Computed values

Task: estimate the r2SCAN result for C2 F4 Ga1 Lu3 (space group Cm, No. 8).
Answer: formation enthalpy -2.32 eV/atom

Task: estimate the HSE06 result for Al1 Au2 In1 Pd2 Ti2 (space group P-4m2, No. 115).
Answer: formation enthalpy -0.62 eV/atom

Task: estimate the BEEF-vdW result for Nb3 Zn1 (space group Pm-3n, No. 223).
Answer: formation enthalpy 0.02 eV/atom

Q: What does rVV10 give for Ag2 Pb2 S3 (space group C2/m, No. 12) (remark: doubtful: it includes the strain energy of another functional's geometry)?
A: The formation enthalpy is -0.36 eV/atom.

Task: estimate the r2SCAN result for Ge3 Si7 (space group I-4m2, No. 119).
Answer: formation enthalpy 0.01 eV/atom

Task: estimate the r2SCAN result for TaOsP (space group P-62m).
Answer: formation enthalpy -0.56 eV/atom

Task: estimate the HSE06 result for Hg1 Pb1 S2 (space group P3m1, No. 156).
Answer: formation enthalpy -0.30 eV/atom

Task: estimate the optB86b-vdW result for Hf3 S2 Se1 Te3 (space group R3, No. 146) (remark: doubtful: it includes the strain energy of another functional's geometry).
Answer: formation enthalpy -1.20 eV/atom

Q: What does PET-OMat-S (machine-learned potential) give for SrPt4In (space group F-43m)?
A: The formation enthalpy is -0.63 eV/atom.

Task: estimate the PET-OMat-S (machine-learned potential) result for Mo2 Nb1 Ta1 (space group Pm, No. 6).
Answer: formation enthalpy -0.08 eV/atom

Task: estimate the TPSS result for Ni5 Sc1 (space group F-43m, No. 216) (remark: doubtful: it includes the strain energy of another functional's geometry).
Answer: formation enthalpy -0.24 eV/atom

Task: estimate the PBEsol result for Mg6 N1 Si2 (space group Fm-3m, No. 225).
Answer: formation enthalpy -0.28 eV/atom

Q: What does LDA give for Sb1 Sc1 Se1 (space group I4/mmm, No. 139) (remark: doubtful: it includes the strain energy of another functional's geometry)?
A: The formation enthalpy is -1.08 eV/atom.

Task: estimate the PBEsol result for TaNb2Mn3 (space group P4/mmm).
Answer: formation enthalpy -0.19 eV/atom

Task: estimate the PET-OMat-S (machine-learned potential) result for La1 Pd2 Sn1 (space group R-3m, No. 166).
Answer: formation enthalpy -0.84 eV/atom

Q: What does vdW-DF3-opt2 give for Bi1 S3 Si1 (space group P-31m, No. 162) (remark: doubtful: it includes the strain energy of another functional's geometry)?
A: The formation enthalpy is -0.58 eV/atom.

Q: What does PBEsol give for Cr4In (space group I4/m)?
A: The formation enthalpy is 0.28 eV/atom.

Q: What does PBEsol give for Al2 Na2 S1 Se3 (space group C2, No. 5)?
A: The formation enthalpy is -1.06 eV/atom.

Q: What does r2SCAN give for O8 Pb1 Si2 Sn1 (space group P2/m, No. 10)?
A: The formation enthalpy is -1.96 eV/atom.

Q: What does PBEsol give for Ta2NbC2Si (space group I4mm)?
A: The formation enthalpy is -0.37 eV/atom.

Q: What does PBEsol give for Ca2 Cd3 O6 Zn1 (space group C2, No. 5)?
A: The formation enthalpy is -1.63 eV/atom.

Q: What does r²SCAN+SOC give for Cl4 In1 Na1 Rb2 (space group P2/m, No. 10)?
A: The formation enthalpy is -1.83 eV/atom.

Q: What does vdW-DF-cx give for Cu2 Ga2 Sc1 Y1 (space group P-3m1, No. 164)?
A: The formation enthalpy is -0.53 eV/atom.

Task: estimate the PBEsol result for ZrTaAg (space group P4/nmm).
Answer: formation enthalpy -0.08 eV/atom

Q: What does optB86b-vdW give for Bi1 Ca1 Cd1 (space group I4/mmm, No. 139)?
A: The formation enthalpy is -0.53 eV/atom.

Q: What does r²SCAN+rVV10 give for Al3 Ga1 Se1 Te5 (space group Pm, No. 6)?
A: The formation enthalpy is -0.50 eV/atom.

Q: What does LAK give for Ir1 Ni1 Pt1 Ti1 (space group Pmmm, No. 47) (remark: doubtful: it includes the strain energy of another functional's geometry)?
A: The formation enthalpy is -0.72 eV/atom.

Q: What does r2SCAN give for Cl2 Co3 I1 N1 (space group Pm, No. 6) (remark: doubtful: it includes the strain energy of another functional's geometry)?
A: The formation enthalpy is -0.28 eV/atom.

Task: estimate the r²SCAN+SOC result for Ag4 Au1 (space group I4/m, No. 87).
Answer: formation enthalpy -0.05 eV/atom

Task: estimate the PET-OMat-S (machine-learned potential) result for Co3 Fe2 Ni1 (space group C2/m, No. 12).
Answer: formation enthalpy 0.01 eV/atom

Q: What does PET-OMat-S (machine-learned potential) give for Hf2 Pt3 Zn3 Zr1 (space group Amm2, No. 38)?
A: The formation enthalpy is -0.83 eV/atom.

Q: What does PET-OMat-S (machine-learned potential) give for BeZnGe2As4 (space group I-42m)?
A: The formation enthalpy is -0.16 eV/atom.